amorphous SiO2 with 4.1 OH/nm², reaction [C8H17O3P]H* + MoO2Cl2 → [C8H17O3P]MoO2Cl* + HCl at a full inhibitor layer of octylphosphonic acid (bound by OctPO3H2 + OH* → PC8H18O3* + H2O; 4.1 per nm²), 1.45 nm² cell, gas at 10 Pa
functional: transition-state theory on r2SCAN+rVV10
remark: not checked against measurements; an unconfirmed saddle; one patch of a glass that a learned potential made; the slab has a lower form; with estimated vibrations
Arrhenius activation energy for reaction from the adsorbed state (400 °C): 0.70 eV
log10 of the first-order pre-exponential factor for reaction of the adsorbed species in s⁻¹ at 400 °C: 11.5
log10 of the rate constant from the adsorbed state in s⁻¹ at 400 °C: 6.3
log10 of the reaction probability at 400 °C: -7.9

bare TaN(100) (cubic, distorted), reaction aniline → C6H6N* + H* (by C-H scission, on the surface's metal atoms), 1.54 nm² cell, gas at 10 Pa
functional: transition-state theory on r2SCAN+rVV10
remark: this method missed its lab check on sticking probabilities; a structure isn't fully relaxed; its electronic state is in doubt; the ideal slab's distortion is peculiar to this cell
Arrhenius activation energy for reaction from the adsorbed state (250 °C): 1.24 eV
log10 of the first-order pre-exponential factor for reaction of the adsorbed species in s⁻¹ at 250 °C: 13.6
log10 of the rate constant from the adsorbed state in s⁻¹ at 250 °C: 1.7
decadic logarithm of the reverse reaction rate constant, k in s⁻¹, at 250 °C: -0.5
log10 of the reaction probability at 250 °C: 0.0

bare TiN(100) slab, reaction Mo(CO)6 → Mo(CO)5* + CO* at a full inhibitor layer of pyridine (bound by pyridine → C5H4N* + ½ H2; 4.5 per nm²), 1.78 nm² cell, gas at 10 Pa
functional: transition-state theory on optB88-vdW//r2SCAN+rVV10
remark: not checked against measurements; from a constrained structure, not a true saddle; the inhibitors move aside, over an unknown barrier; with estimated vibrations
log10 of the reaction probability at 250 °C: -43.1

bare W(110), dichlorobis(cyclopentadienyl)hafnium adsorbed on a full inhibitor layer of aniline (bound by aniline → C6H6N* + ½ H2; 2.7 per nm²), less one molecule per cell,, 1.48 nm² cell, gas at 10 Pa
functional: transition-state theory on rev-vdW-DF2//r2SCAN+rVV10
remark: not checked against measurements; with estimated vibrations
base-10 logarithm of the equilibrium fractional coverage of the intact adsorbate at 250 °C, without reactions: -2.5